According to r2SCAN+rVV10, UZr2Se6 (P-31m) has a formation energy from the elements of -1.52 eV atom⁻¹.
At the r2SCAN meta-GGA level, Fr2AlTe3O12 (R-3m) shows a formation energy from the elements of -1.50 eV atom⁻¹.
According to r2SCAN meta-GGA, Ba2PtGaAl2 (P4mm) has a formation energy from the elements of -0.67 eV atom⁻¹.
According to r2SCAN meta-GGA, Ba3Pd2Ag2Zn4 (P-3m1) has a formation energy from the elements of -0.30 eV atom⁻¹.
According to r2SCAN meta-GGA, Mg4Zn2In (R-3m) has a formation energy from the elements of -0.02 eV atom⁻¹.
At the r2SCAN+rVV10 level, KGdZnSe3 (Cmcm) shows a formation energy from the elements of -1.60 eV atom⁻¹.
According to r2SCAN+rVV10, Yb2Se3 (Fddd) has a formation energy from the elements of -1.84 eV atom⁻¹. Experimentally, it has a formation enthalpy of -965.7 kJ/mol, or -2.002 eV/atom (298 K, direct synthesis calorimetry).
At the r2SCAN meta-GGA level, Rh4SnSb (Cmcm) shows a formation energy from the elements of -0.34 eV atom⁻¹.
At the r2SCAN+rVV10 level, BaIn4Se7 (Pmn2_1) shows a formation energy from the elements of -0.98 eV atom⁻¹.
At the r2SCAN+rVV10 level, La2GaBi4 (P-4m2) shows a formation energy from the elements of -0.74 eV atom⁻¹.
According to r2SCAN+rVV10, Cs2Sn3I8 (C2/m) has a formation energy from the elements of -0.89 eV atom⁻¹.
At the r2SCAN+rVV10 level, Ba2RhZnN (P4/mmm) shows a formation energy from the elements of -0.45 eV atom⁻¹.